{"formula": "GaVC2", "sg": "R3m", "case": "substitutional W impurity at the vanadium site, substituted fraction x = 1/7", "xc": "vdW-DF-cx", "remark": "doubtful", "net spin moment of the cell [μB]": 0.001, "largest spin moment on one atom [μB]": 0.000}
{"formula": "YSc4N5", "sg": "R-3m", "case": "substitutional Si impurity at the N site (site 1 of 3), substituted fraction x = 1/15", "xc": "HSE03", "remark": "doubtful", "net spin moment of the cell [μB]": 0.000, "largest spin moment on one atom [μB]": 0.000}
{"formula": "RbKSe3", "sg": "P1", "case": "substitutional As impurity at the Se site (site 2 of 4), substituted fraction x = 1/18", "xc": "LDA", "remark": "doubtful: the moment doesn't fit the electron count, so bands are partly filled on this k-mesh", "net spin moment of the cell [μB]": 0.836, "largest spin moment on one atom [μB]": 0.098}
{"formula": "Pb2SO5", "sg": "C2/m", "case": "substitutional In impurity at the Pb site (5-fold site), 25% In doping", "xc": "GGA-PBEsol", "net spin moment of the cell [μB]": 1, "largest spin moment on one atom [μB]": 0.423}
{"formula": "Mg4ZnO5", "sg": "C2/m", "case": "Ag substituting for Mg (site 1 of 2), 1 in 12", "xc": "WC", "net spin moment of the cell [μB]": 1, "largest spin moment on one atom [μB]": 0.387}
{"formula": "cristobalite-type BAsO4", "case": "neutral As vacancy, calculated in a cell of 30 atoms", "xc": "PBEsol+D3(BJ)", "net spin moment of the cell [μB]": 1, "largest spin moment on one atom [μB]": 0.229}
{"formula": "beta-Si3N4", "sg": "P6_3/m", "case": "neutral Si vacancy, calculated in a cell of 28 atoms", "xc": "GGA-PBEsol", "net spin moment of the cell [μB]": 3.924, "largest spin moment on one atom [μB]": 0.977}
{"formula": "MgCdZn2O4", "sg": "Pm", "case": "Au substituting for Zn (site 1 of 2), 1 in 8", "xc": "LDA", "net spin moment of the cell [μB]": 0.995, "largest spin moment on one atom [μB]": 0.331}